formula & space group & system & theory & specific surface energy [J/m^2] \\
\hline
B-Ta$_2$O$_5$ & - & (001) surface plane, film 13.4 angstroms in thickness & HSE06 hybrid DFT & 1.64 \\
InGaS2 & C2/c & (001) surface, 11.9 Å film & r2SCAN meta-GGA & 0.47 \\